Formula; System; Functional; Remark; log10 θ_mol,eq (fractional, non-reactive) at 250 °C
bare Ru(0001); "RuO4 adsorbed on a full inhibitor layer of butanal (bound by butanal → C4H7O* + ½ H2; 3.8 per nm²), less one molecule per cell,, 1.57 nm² cell, gas at 10 Pa"; transition-state theory on r²SCAN+rVV10; "not checked against measurements; with estimated vibrations"; 0.0
a-Si3N4 with 4.3 NH2/nm² and 4.3 NH/nm²; methanesulfonic acid adsorbed, 1.16 nm² slab cell, gas phase at 10 Pa; transition-state theory on ωB97M-V//r²SCAN+rVV10; "not checked against measurements; one patch of a glass that a learned potential made; the slab has a lower form"; -3.6
methylated amorphous SiO2 (a model of SiOCH), with 2.8 Si-CH3 and 1.4 OH per nm²; "tricarbonyl(trimethylenemethane)ruthenium adsorbed on a full inhibitor layer of (dimethylamino)dimethyl(octyl)silane (bound by SiMe2(nOct)(NMe2) + H* → SiC10H23* + C2H7N; 0.7 per nm²), 1.45 nm² cell, gas at 10 Pa"; transition-state theory on HSE06-D3(BJ)//r²SCAN+rVV10; "not checked against measurements; one patch of a glass that a learned potential made; the slab may have a lower form; with estimated vibrations"; -8.9
bare W(110) surface; phenylphosphonic acid adsorbed, 1.13 nm² slab cell, gas phase at 10 Pa; transition-state theory on r²SCAN+rVV10; -; 0.0